Simulation summary

Within DFT (PBE), a (001)-oriented surface of EuS in Fm-3m (film 11.4 angstroms in thickness) (remark: doubtful) is found to have a density of states within about 0.2 eV of the Fermi energy of 0.735 states/eV per atom and a spin polarisation of the electronic states near the Fermi level of 81.79 %.

A (100)-oriented surface of AlNi in C2/m (film 5.3 angstroms in thickness) was studied in DFT (PBEsol), where its density of states within about 0.2 eV of the Fermi energy equals 0.701 states/eV per atom.

A (100)-oriented surface of Cu2Pd5 in C2/m (film 10.9 angstroms in thickness) was studied in WC, where its density of states within about 0.2 eV of the Fermi energy equals 1.360 states/eV per atom.

A (11-20)-oriented surface of Ca2N in R-3m (film 3.6 angstroms in thickness) was studied in DFT (PBEsol), where its density of states within about 0.2 eV of the Fermi energy equals 0.397 states/eV per atom.

A (001)-oriented surface of AuCuSn in I4/mmm (film 19.2 angstroms in thickness) was studied in DFT (PBEsol) (remark: doubtful), where its density of states within about 0.2 eV of the Fermi energy equals 0.347 states/eV per atom.

A (010)-oriented surface of NiSi in Pmmn (film 9.8 angstroms in thickness) was studied in r2SCAN meta-GGA, where its density of states within about 0.2 eV of the Fermi energy equals 0.345 states/eV per atom.

A (100)-oriented surface of lautite (AsCuS) (film 22.9 angstroms in thickness) was studied in DFT (PBEsol), where its density of states within about 0.2 eV of the Fermi energy equals 0.065 states/eV per atom.

A (10-11)-oriented surface of AgAl in R-3m (film 5.1 angstroms in thickness) was studied in DFT (PBE) (remark: doubtful), where its density of states within about 0.2 eV of the Fermi energy equals 0.352 states/eV per atom.

Within DFT (PBE), a (10-10)-oriented surface of delta′-NNb in P63/mmc (film 12.9 angstroms in thickness) is found to have a density of states within about 0.2 eV of the Fermi energy of 0.462 states/eV per atom.

Within rev-vdW-DF2, a (001) film of Ta2NbGe6 (about 14 Å thick ({0001} on the underlying hexagonal axes)) is found to have a density of states within about 0.2 eV of the Fermi energy of 0.643 states/eV per atom.

Within DFT-LDA, Al2CuNi in P4/mmm is found to have a density of states within about 0.2 eV of the Fermi energy of 0.221 states/eV per atom.

A (001)-oriented surface of C3Hf2Ta in Immm (film 14.5 angstroms in thickness) was studied in DFT (PBEsol), where its density of states within about 0.2 eV of the Fermi energy equals 0.314 states/eV per atom.

A (110)-oriented surface of Ta in Im-3m (film 9.3 angstroms in thickness) was studied in DFT (PBE), where its density of states within about 0.2 eV of the Fermi energy equals 1.276 states/eV per atom.

Within DFT (PBE), a (100) film of TaAs (about 9 Å thick, with Si for the outermost As) is found to have a density of states within about 0.2 eV of the Fermi energy of 0.684 states/eV per atom.

Within DFT (PBE), the (110) surface of rock-salt TiN in Fm-3m (6.0 Å film) is found to have a density of states within about 0.2 eV of the Fermi energy of 0.558 states/eV per atom.

A (100)-oriented surface of AuSi3Sr in I4mm (film 4.4 angstroms in thickness) was studied in BLYP, where its density of states within about 0.2 eV of the Fermi energy equals 0.504 states/eV per atom.

CCo2 in Pnnm was studied in WC, where its density of states within about 0.2 eV of the Fermi energy equals 0.943 states/eV per atom.

Within MS2, the (001) surface of rock-salt AlAs in Fm-3m (15.8 Å film) is found to have a density of states within about 0.2 eV of the Fermi energy of 0.397 states/eV per atom.

A (110)-oriented surface of AlCoGaRu in P4mm (film 8.4 angstroms in thickness) was studied in DFT (PBE), where its density of states within about 0.2 eV of the Fermi energy equals 1.006 states/eV per atom.

HfSi in P63/mmc was studied in DFT (PBEsol), where its density of states within about 0.2 eV of the Fermi energy equals 0.347 states/eV per atom.

Within DFT (PBEsol), a (001)-oriented surface of AuNi in C2/m (film 4.3 angstroms in thickness) is found to have a density of states within about 0.2 eV of the Fermi energy of 1.514 states/eV per atom, a spin polarisation of the electronic states near the Fermi level of -72.15 % and a highest spin moment of any atom of 0.586 μB.

A (100)-oriented surface of AlLiSi2Y in Imm2 (film 4.0 angstroms in thickness) was studied in DFT (PBE), where its density of states within about 0.2 eV of the Fermi energy equals 0.557 states/eV per atom.

Within DFT (PBEsol), a (11-20)-oriented surface of CoCu in P-6m2 (film 4.9 angstroms in thickness) is found to have a density of states within about 0.2 eV of the Fermi energy of 1.100 states/eV per atom, a spin polarisation of the electronic states near the Fermi level of -69.97 % and a highest spin moment of any atom of 1.791 μB.

Within revPBE, a (10-10)-oriented surface of NTa in P-62m (film 7.4 angstroms in thickness) is found to have a density of states within about 0.2 eV of the Fermi energy of 0.369 states/eV per atom.